Calculated properties

When an O atom (bonded to 2 In and 2 Zn; 2.74 Å from the defect) at an O vacancy holding two H (charge +2; as one H on metal and a hydroxyl; the missing O was bonded to 2 In and 2 Zn; nearest metals In at 2.1 Å, Zn at 2.1 Å, Zn at 2.4 Å, In at 2.8 Å and Zn at 3.0 Å) in non-crystalline In-Zn oxide of metal composition In:Zn = 1:2 is calculated with r²SCAN (remark: not checked against measurements; a learned potential made the glass; without the cell's charged background, about 0.2 eV higher per unit of positive charge; with the core hole its sign may differ), the initial-state oxygen 1s core-electron binding energy minus its mean value in the film without defects is 0.10 eV and the O 1s BE shift (initial state only, same atom, defective minus pristine) is 0.21 eV. We ran r²SCAN on an O atom (bonded to 3 In; 3.66 Å from the defect) at interstitial H (charge +1; as a hydroxyl; nearest metals In at 2.6 Å, In at 2.8 Å, In at 2.8 Å, Ga at 3.3 Å and In at 3.6 Å) in non-crystalline In-Ga oxide of metal composition In:Ga = 2:1 (remark: not checked against measurements; a learned potential made the glass; without the cell's charged background, about 0.2 eV higher per unit of positive charge; with the core hole its sign may differ) and found that its initial-state oxygen 1s core-electron binding energy minus its mean value in the film without defects is 0.39 eV and its O 1s BE shift (initial state only, same atom, defective minus pristine) is 0.18 eV. We ran r²SCAN on an O atom (bonded to 2 Ga and 1 Zn; 2.76 Å from the defect) at an O vacancy with one H 3.1 Å away (charge -1; as H on metal; the missing O was bonded to 3 Ga; the metals nearest to the vacant site are Ga at 1.6 Å, Ga at 2.3 Å, Ga at 2.6 Å, Ga at 3.0 Å and Zn at 3.2 Å) in a-In–Ga–Zn–O with cation ratio In:Ga:Zn = 1:4:1 (remark: not checked against measurements; a learned potential made the glass; it may ionize in a larger cell; metals trap two of the electrons, and in HSE06 such forms are almost never as stable as charge +1; includes a lasting rearrangement of the glass; without the cell's charged background, about 0.2 eV higher per unit of positive charge; with the core hole its sign may differ) and found that its initial-state oxygen 1s core-electron binding energy minus its mean value in the film without defects is 0.07 eV and its O 1s BE shift (initial state only, same atom, defective minus pristine) is 0.25 eV. We ran r²SCAN on an O atom (bonded to 2 In and 1 Zn; 2.59 Å from the defect) at interstitial H (charge +1; as a hydroxyl; nearest metals Zn at 2.4 Å, In at 2.8 Å, In at 2.8 Å, In at 2.9 Å and In at 3.2 Å) in amorphous In-Zn oxide (In:Zn = 2:1) (remark: not checked against measurements; a learned potential made the glass; without the cell's charged background, about 0.2 eV higher per unit of positive charge; with the core hole its sign may differ) and found that its initial-state oxygen 1s core-electron binding energy minus its mean value in the film without defects is -0.12 eV and its O 1s BE shift (initial state only, same atom, defective minus pristine) is -0.03 eV. When an O atom (bonded to 1 In and 2 Ga; 2.55 Å from the defect) at an O vacancy with one H 2.1 Å away (charge -1; as H on metal; the missing O was bonded to 1 In, 1 Ga and 1 Zn; the metals nearest to the vacant site are Zn at 1.5 Å, Ga at 1.6 Å, In at 2.4 Å, Ga at 3.1 Å and Zn at 3.3 Å) in a-In–Ga–Zn–O with cation ratio In:Ga:Zn = 1:3:2 is calculated with r²SCAN (remark: not checked against measurements; a learned potential made the glass; the structure isn't a minimum in HSE06; metals trap two of the electrons, and in HSE06 such forms are almost never as stable as charge +1; without the cell's charged background, about 0.2 eV higher per unit of positive charge; with the core hole its sign may differ), the initial-state oxygen 1s core-electron binding energy minus its mean value in the film without defects is 0.61 eV and the O 1s BE shift (initial state only, same atom, defective minus pristine) is 0.34 eV. When an O atom (bonded to 4 Zn; 3.12 Å from the defect) at interstitial H (charge +1; as a hydroxyl; nearest metals Zn at 2.3 Å, Zn at 2.3 Å, Ga at 2.4 Å, Zn at 2.5 Å and Ga at 3.0 Å) in non-crystalline Ga-Zn oxide of metal composition Ga:Zn = 1:1 is calculated with r²SCAN (remark: not checked against measurements; a learned potential made the glass; without the cell's charged background, about 0.2 eV higher per unit of positive charge; with the core hole its sign may differ), the initial-state oxygen 1s core-electron binding energy minus its mean value in the film without defects is 0.34 eV and the O 1s BE shift (initial state only, same atom, defective minus pristine) is 0.20 eV. We ran r²SCAN on an O atom (bonded to 3 Ga; 3.74 Å from the defect) at an O vacancy with one H 2.8 Å away (charge -1; as H on metal; the missing O was bonded to 3 Ga; the metals nearest to the vacant site are Ga at 1.5 Å, Ga at 1.7 Å, Ga at 2.2 Å, Ga at 3.2 Å and Ga at 3.3 Å) in non-crystalline In-Ga oxide of metal composition In:Ga = 1:5 (remark: not checked against measurements; a learned potential made the glass; metals trap two of the electrons, and in HSE06 such forms are almost never as stable as charge +1; without the cell's charged background, about 0.2 eV higher per unit of positive charge; with the core hole its sign may differ) and found that its initial-state oxygen 1s core-electron binding energy minus its mean value in the film without defects is 0.12 eV and its O 1s BE shift (initial state only, same atom, defective minus pristine) is 0.33 eV. We ran r²SCAN on an O atom (bonded to 3 In; to 4 In without the defect; 1.82 Å from the defect) at interstitial H (charge -1; as a hydroxyl; nearest metals In at 2.7 Å, In at 2.7 Å, In at 2.7 Å, In at 2.8 Å and Ga at 3.1 Å) in a-In–Ga–Zn–O with cation ratio In:Ga:Zn = 3:1:1 (remark: not checked against measurements; a learned potential made the glass; metals trap two of the electrons, and in HSE06 such forms are almost never as stable as charge +1; includes a lasting rearrangement of the glass; without the cell's charged background, about 0.2 eV higher per unit of positive charge; with the core hole its sign may differ) and found that its initial-state oxygen 1s core-electron binding energy minus its mean value in the film without defects is -0.47 eV and its O 1s BE shift (initial state only, same atom, defective minus pristine) is -1.36 eV. When an O atom (bonded to 2 Ga and 1 Zn; 3.50 Å from the defect) at interstitial H (charge -1; as a hydroxyl; nearest metals Ga at 2.3 Å, Ga at 2.5 Å, Ga at 2.6 Å, Zn at 2.6 Å and In at 2.6 Å) in a-In–Ga–Zn–O with cation ratio In:Ga:Zn = 2:1:2 is calculated with r²SCAN (remark: not checked against measurements; a learned potential made the glass; metals trap two of the electrons, and in HSE06 such forms are almost never as stable as charge +1; includes a lasting rearrangement of the glass; without the cell's charged background, about 0.2 eV higher per unit of positive charge; with the core hole its sign may differ), the initial-state oxygen 1s core-electron binding energy minus its mean value in the film without defects is -0.19 eV and the O 1s BE shift (initial state only, same atom, defective minus pristine) is -0.18 eV. When an O atom (bonded to 3 In and 1 Zn; 2.82 Å from the defect) at an O vacancy with one H 4.1 Å away (charge +1; as H on metal; the missing O was bonded to 4 In; the metals nearest to the vacant site are In at 2.2 Å, In at 2.3 Å, In at 2.5 Å, In at 2.7 Å and Zn at 2.9 Å) in non-crystalline In-Zn oxide of metal composition In:Zn = 5:1 is calculated with r²SCAN (remark: not checked against measurements; a learned potential made the glass; without the cell's charged background, about 0.2 eV higher per unit of positive charge; with the core hole its sign may differ), the initial-state oxygen 1s core-electron binding energy minus its mean value in the film without defects is -0.14 eV and the O 1s BE shift (initial state only, same atom, defective minus pristine) is 0.15 eV. When an O atom (bonded to 2 Ga and 1 Zn; 2.86 Å from the defect) at an O vacancy holding one H (charge -1; as H on metal; the missing O was bonded to 1 Ga and 2 Zn; nearest metals Zn at 1.3 Å, Zn at 2.0 Å, Ga at 2.7 Å, Ga at 3.2 Å and Ga at 3.4 Å) in non-crystalline Ga-Zn oxide of metal composition Ga:Zn = 1:2 is calculated with r²SCAN (remark: not checked against measurements; a learned potential made the glass; metals trap two of the electrons, and in HSE06 such forms are almost never as stable as charge +1; without the cell's charged background, about 0.2 eV higher per unit of positive charge; with the core hole its sign may differ), the initial-state oxygen 1s core-electron binding energy minus its mean value in the film without defects is 0.29 eV and the O 1s BE shift (initial state only, same atom, defective minus pristine) is -0.01 eV. We ran r²SCAN on an O atom (bonded to 1 In and 3 Zn; 3.46 Å from the defect) at interstitial H (charge +1; as a hydroxyl; nearest metals Zn at 2.3 Å, Zn at 2.4 Å, Zn at 2.8 Å, Zn at 2.8 Å and Zn at 2.8 Å) in amorphous In-Zn oxide (In:Zn = 1:5) (remark: not checked against measurements; a learned potential made the glass; without the cell's charged background, about 0.2 eV higher per unit of positive charge; with the core hole its sign may differ) and found that its initial-state oxygen 1s core-electron binding energy minus its mean value in the film without defects is 0.56 eV and its O 1s BE shift (initial state only, same atom, defective minus pristine) is 0.24 eV. When an O atom (bonded to 2 Ga and 1 Zn; 3.04 Å from the defect) at an O vacancy (charge 0; the missing O was bonded to 1 Ga and 3 Zn; nearest metals Ga at 1.6 Å, Zn at 1.6 Å, Zn at 2.1 Å, Zn at 2.4 Å and Ga at 3.4 Å) in a-In–Ga–Zn–O with cation ratio In:Ga:Zn = 1:3:6 is calculated with r²SCAN (remark: not checked against measurements; a learned potential made the glass; with the core hole its sign may differ), the initial-state oxygen 1s core-electron binding energy minus its mean value in the film without defects is 0.21 eV and the O 1s BE shift (initial state only, same atom, defective minus pristine) is -0.24 eV. When an O atom (bonded to 2 In and 2 Zn; 3.02 Å from the defect) at interstitial H (charge +1; as a hydroxyl; nearest metals Zn at 2.4 Å, In at 2.5 Å, Zn at 2.7 Å, In at 2.7 Å and Ga at 3.0 Å) in a-In–Ga–Zn–O with cation ratio In:Ga:Zn = 2:1:3 is calculated with r²SCAN (remark: not checked against measurements; a learned potential made the glass; includes a lasting rearrangement of the glass; without the cell's charged background, about 0.2 eV higher per unit of positive charge; with the core hole its sign may differ), the initial-state oxygen 1s core-electron binding energy minus its mean value in the film without defects is 0.17 eV and the O 1s BE shift (initial state only, same atom, defective minus pristine) is 0.01 eV. When an O atom (bonded to 2 In and 1 Ga; 3.18 Å from the defect) at interstitial H (charge +1; as a hydroxyl; nearest metals In at 2.4 Å, In at 2.6 Å, Ga at 2.8 Å, In at 2.8 Å and In at 3.0 Å) in non-crystalline In-Ga oxide of metal composition In:Ga = 3:1 is calculated with r²SCAN (remark: not checked against measurements; a learned potential made the glass; includes a lasting rearrangement of the glass; without the cell's charged background, about 0.2 eV higher per unit of positive charge; with the core hole its sign may differ), the initial-state oxygen 1s core-electron binding energy minus its mean value in the film without defects is 0.56 eV and the O 1s BE shift (initial state only, same atom, defective minus pristine) is 0.16 eV. We ran r²SCAN on an O atom (bonded to 2 Ga and 2 Zn; 3.67 Å from the defect) at interstitial H (charge -1; as a hydroxyl; nearest metals Ga at 2.4 Å, Ga at 2.6 Å, Zn at 2.6 Å, Ga at 2.7 Å and Zn at 2.9 Å) in non-crystalline Ga-Zn oxide of metal composition Ga:Zn = 5:1 (remark: not checked against measurements; a learned potential made the glass; metals trap two of the electrons; includes a lasting rearrangement of the glass; without the cell's charged background, about 0.2 eV higher per unit of positive charge; with the core hole its sign may differ) and found that its initial-state oxygen 1s core-electron binding energy minus its mean value in the film without defects is 0.72 eV and its O 1s BE shift (initial state only, same atom, defective minus pristine) is 0.32 eV. When an O atom (bonded to 1 In and 2 Ga; 2.88 Å from the defect) at an O vacancy with one H 2.3 Å away (charge +1; as H on metal; the missing O was bonded to 1 In, 1 Ga and 1 Zn; the metals nearest to the vacant site are In at 2.1 Å, Zn at 2.4 Å, Ga at 3.3 Å, In at 3.5 Å and Zn at 3.7 Å) in low-density a-InGaZnO4 model with ρ = 5.24 g·cm⁻³ is calculated with r²SCAN (remark: not checked against measurements; a learned potential made the glass; includes a lasting rearrangement of the glass; without the cell's charged background, about 0.2 eV higher per unit of positive charge; with the core hole its sign may differ), the initial-state oxygen 1s core-electron binding energy minus its mean value in the film without defects is 0.44 eV and the O 1s BE shift (initial state only, same atom, defective minus pristine) is 0.27 eV. We ran r²SCAN on an O atom (bonded to 2 In and 1 Ga; 2.86 Å from the defect) at interstitial H (charge +1; as a hydroxyl; nearest metals In at 2.4 Å, In at 2.6 Å, In at 2.7 Å, Ga at 2.8 Å and Ga at 2.8 Å) in a-In–Ga–Zn–O with cation ratio In:Ga:Zn = 4:1:1 (remark: not checked against measurements; a learned potential made the glass; includes a lasting rearrangement of the glass; without the cell's charged background, about 0.2 eV higher per unit of positive charge; with the core hole its sign may differ) and found that its initial-state oxygen 1s core-electron binding energy minus its mean value in the film without defects is -0.07 eV and its O 1s BE shift (initial state only, same atom, defective minus pristine) is 0.12 eV. We ran r²SCAN on an O atom (bonded to 1 In and 2 Ga; 3.32 Å from the defect) at interstitial H (charge -1; as a hydroxyl; nearest metals In at 2.4 Å, Ga at 2.4 Å, Ga at 2.5 Å, Ga at 2.8 Å and Ga at 3.1 Å) in non-crystalline In-Ga oxide of metal composition In:Ga = 1:1 (remark: not checked against measurements; a learned potential made the glass; it may ionize in a larger cell; metals trap two of the electrons, and in HSE06 such forms are almost never as stable as charge +1; without the cell's charged background, about 0.2 eV higher per unit of positive charge; with the core hole its sign may differ) and found that its initial-state oxygen 1s core-electron binding energy minus its mean value in the film without defects is -0.11 eV and its O 1s BE shift (initial state only, same atom, defective minus pristine) is -0.58 eV. When an O atom (bonded to 2 In, 1 Ga and 1 Zn; 3.94 Å from the defect) at an O vacancy holding one H (charge -1; as H on metal; the missing O was bonded to 1 Ga and 2 Zn; nearest metals Zn at 1.4 Å, Ga at 1.8 Å, Zn at 2.0 Å, Zn at 3.4 Å and In at 3.6 Å) in a-In–Ga–Zn–O with cation ratio In:Ga:Zn = 1:1:4 is calculated with r²SCAN (remark: not checked against measurements; a learned potential made the glass; it may ionize in a larger cell; metals trap two of the electrons, and in HSE06 such forms are almost never as stable as charge +1; without the cell's charged background, about 0.2 eV higher per unit of positive charge; with the core hole its sign may differ), the initial-state oxygen 1s core-electron binding energy minus its mean value in the film without defects is 0.50 eV and the O 1s BE shift (initial state only, same atom, defective minus pristine) is -0.05 eV. When an O atom (bonded to 2 In and 2 Ga; to 2 In and 1 Ga without the defect; 2.57 Å from the defect) at an O vacancy (charge 0; the missing O was bonded to 1 In and 3 Ga; nearest metals Ga at 1.6 Å, Ga at 1.7 Å, Ga at 2.3 Å, In at 2.7 Å and Ga at 3.2 Å) in non-crystalline In-Ga oxide of metal composition In:Ga = 1:2 is calculated with r²SCAN (remark: not checked against measurements; a learned potential made the glass; with the core hole its sign may differ), the initial-state oxygen 1s core-electron binding energy minus its mean value in the film without defects is 0.05 eV and the O 1s BE shift (initial state only, same atom, defective minus pristine) is 0.19 eV. We ran r²SCAN on an O atom (bonded to 1 Ga and 2 Zn; 3.16 Å from the defect) at an O vacancy (charge +2; the missing O was bonded to 1 In and 2 Ga; nearest metals Ga at 2.0 Å, In at 2.4 Å, Ga at 3.0 Å, Ga at 3.1 Å and Ga at 3.2 Å) in amorphous In-Ga-Zn oxide (In:Ga:Zn = 1:2:1) (remark: not checked against measurements; a learned potential made the glass; without the cell's charged background, about 0.2 eV higher per unit of positive charge; with the core hole its sign may differ) and found that its initial-state oxygen 1s core-electron binding energy minus its mean value in the film without defects is -0.11 eV and its O 1s BE shift (initial state only, same atom, defective minus pristine) is 0.12 eV. When an O atom (bonded to 2 In and 2 Zn; 3.63 Å from the defect) at an O vacancy (charge 0; the missing O was bonded to 3 In and 1 Zn; nearest metals Zn at 1.6 Å, In at 2.0 Å, In at 2.0 Å, In at 2.9 Å and In at 3.1 Å) in amorphous In-Zn oxide (In:Zn = 1:1) is calculated with r²SCAN (remark: not checked against measurements; a learned potential made the glass; with the core hole its sign may differ), the initial-state oxygen 1s core-electron binding energy minus its mean value in the film without defects is 0.36 eV and the O 1s BE shift (initial state only, same atom, defective minus pristine) is 0.03 eV. We ran r²SCAN on an O atom (bonded to 4 In; 3.11 Å from the defect) at interstitial H (charge -1; as H on metal; nearest metals In at 1.8 Å, In at 2.6 Å, In at 2.9 Å, In at 3.0 Å and In at 3.1 Å) in a-In–Ga–Zn–O with cation ratio In:Ga:Zn = 10:1:1 (remark: not checked against measurements; a learned potential made the glass; the structure isn't a minimum in HSE06; usually not the lowest form at this charge; without the cell's charged background, about 0.2 eV higher per unit of positive charge; with the core hole its sign may differ) and found that its initial-state oxygen 1s core-electron binding energy minus its mean value in the film without defects is 0.08 eV and its O 1s BE shift (initial state only, same atom, defective minus pristine) is 0.14 eV.